Crystal	Symmetry	System	Functional	Mean distance to the nearest neighbour [Å]	Mean distance from the Sn site to its 6 nearest neighbours [Å]
Sn5S2SeTe2	R-3m	on the lattice of Ge5S2SeTe2	r2SCAN meta-GGA	2.803	2.839